* NaZrPO5 [C2/c]: r²SCAN mean high-frequency relative permittivity 3.162, isotropically averaged refractive index n(λ → ∞) 1.778
* ordered Ga2SeTe0.5S1.5 [P1]: r²SCAN (remark: doubtful) mean high-frequency relative permittivity 6.546, isotropically averaged refractive index n(λ → ∞) 2.558
* 2H-BaNiO3 [P63/mmc], -1.5% biaxial strain in the (10-10) plane: GGA-PBEsol (remark: doubtful) mean high-frequency relative permittivity 6.361, isotropically averaged refractive index n(λ → ∞) 2.522
* NbRuP [F-43m]: AK13 mean high-frequency relative permittivity 20.52, isotropically averaged refractive index n(λ → ∞) 4.529, refractive index difference ne − no 0.000
* CaGa2SiP4 [I-42m]: r2SCAN+D4 (remark: doubtful) mean high-frequency relative permittivity 9.422, isotropically averaged refractive index n(λ → ∞) 3.070
* AgInGeO4 [I-4]: r²SCAN (remark: doubtful) mean high-frequency relative permittivity 3.628, isotropically averaged refractive index n(λ → ∞) 1.905
* CuInGeS4 [I-4], on the lattice of CuInSiS4: GGA-PBEsol (remark: doubtful) mean high-frequency relative permittivity 7.928, isotropically averaged refractive index n(λ → ∞) 2.816
* Rb4KH5 [R-3m], -1% biaxial strain in the (0001) plane: r2SCAN+D3(BJ) mean high-frequency relative permittivity 2.643, isotropically averaged refractive index n(λ → ∞) 1.626, refractive index difference ne − no 0.002
* ordered BeSnP1.5As0.5 [C2]: GGA-PBEsol (remark: doubtful) mean high-frequency relative permittivity 11.85, isotropically averaged refractive index n(λ → ∞) 3.442
* Cs2LaAgI6 [P-3m1]: GGA-PBEsol mean high-frequency relative permittivity 4.250, isotropically averaged refractive index n(λ → ∞) 2.062, refractive index difference ne − no 0.038
* RbK2Ag3Sb2 [R-3m]: r²SCAN mean high-frequency relative permittivity 7.538, isotropically averaged refractive index n(λ → ∞) 2.746
* Na2TeCl4I2 [I4/m]: GGA-PBEsol (remark: doubtful) mean high-frequency relative permittivity 10.87, isotropically averaged refractive index n(λ → ∞) 3.296